DFT results

According to r²SCAN+rVV10, a freestanding Hf0.5Zr0.5O2 membrane with (001) faces and 6 cation layers, derived from the polar oIII polymorph (Pca2_1) (slab with 2 NH3 taken up per side in a 26 Å² cell, c as the polar axis, Hf planes alternating with Zr planes, positive/negative faces defined as cut) (remark: not checked against measurements; the film left that phase as it relaxed, and what it became depends on the search) has an excess stress per surface in the direction of the 5.04 Å cell edge (positive values tensile) of -10.21 N/m, a half the slab's total excess 2D stress perpendicular to the 5.04 Å lattice vector (tensile positive) of -6.26 N/m and an excess shear stress abs(σ_12) per slab surface (axis 1 along the 5.04 Å lattice vector) of 0.37 N/m.